Simulation summary

## TiMoPt2 (Cmcm)
GGA-PBEsol results
net magnetic moment μ: 0.00 Bohr magnetons per atom

## TiGeO4 (P2/c)
r²SCAN results
net magnetic moment μ: 0.00 Bohr magnetons per atom

## LiMn2FeTe4 (I-42m)
r2SCAN+rVV10 results
net magnetic moment μ: 0.62 Bohr magnetons per atom

## Mn2AlGe2 (C2/m)
r²SCAN results
net magnetic moment μ: 0.00 Bohr magnetons per atom

## GaGeAs2 (Cm)
r²SCAN results
net magnetic moment μ: 0.00 Bohr magnetons per atom

## La2FeRhTe6 (P2/c)
r2SCAN+rVV10 results
net magnetic moment μ: 0.00 Bohr magnetons per atom

## Zn2GeN2 (Pm)
r²SCAN results
net magnetic moment μ: 0.00 Bohr magnetons per atom

## NbMoZn4 (P63mc)
r²SCAN results
net magnetic moment μ: 0.00 Bohr magnetons per atom

## Mn2HfSe4 (Pbam)
r2SCAN+rVV10 results
net magnetic moment μ: 0.00 Bohr magnetons per atom

## MgCoSb2 (P-3m1)
r2SCAN+rVV10 results
net magnetic moment μ: 0.00 Bohr magnetons per atom

## Ba3IrO6 (I4/m)
r²SCAN results
remark: the magnetic order is undecided
net magnetic moment μ: 0.00 Bohr magnetons per atom

## MnFeC (P63mc)
GGA-PBEsol results
net magnetic moment μ: 0.00 Bohr magnetons per atom

## SrSbS2F (Pnma)
HSE06+D3 results
net magnetic moment μ: 0.00 Bohr magnetons per atom

## YMnInO5 (Pbam)
r2SCAN+U results
remark: the magnetic order is undecided
net magnetic moment μ: 0.38 Bohr magnetons per atom

## Al4O5 (C2/c)
r²SCAN results
net magnetic moment μ: 0.00 Bohr magnetons per atom

## Sr2GeO3 (Pbcn)
r²SCAN results
net magnetic moment μ: 0.00 Bohr magnetons per atom